DFT results

r2SCAN+rVV10 run on (101) surface of α-cristobalite SiO2 with 4.9 Q³ silanols/nm², gain peak (mostly the O-H stretch of OH bonded to Si) in the infrared difference spectrum (after less before, reacting groups only, field normal to the surface, 20 cm-1 line width) of the step O-SiMe3* + Si2Cl6 → O-Si(SiCl3)Cl2* + SiMe3Cl (earlier: SiMe3(NMe2) binds at O-H and loses NMe2 as HNMe2; SiCl3 = trichlorosilyl), 1.6 nm² surface cell (remark: such values missed their lab check in r2SCAN+rVV10; the product may have lower forms) finished: harmonic frequency = 3836 1/cm